clean bixbyite Y2O3(111) surface, surface Y atom (bonded to 5 O, and to 2 F of the adsorbate; 0.8 Å below the adsorbate-free surface's top heavy atom) beside reacted MoF6 (split into F5Mo (on O and Y) and F (on Y)), areal coverage of 0.52 per square nanometer | r2SCAN on r2SCAN+rVV10 geometries (remark: other products may be lower) | initial-state Bader charge of Y (no core hole): 2.23 e | final-state partial charge on Y from Bader analysis, including the charge of the core hole: 2.56 e
CaF2 (space group No. 225), hydrogen interstitial paired with calcium-site yttrium, charge 0, atom: Y with 1 H at 2.21 Å and 8 F at 2.28 to 2.40 Å, part of the defect | DFT-r2SCAN | ground-state partial charge on yttrium from Bader analysis: 2.33 e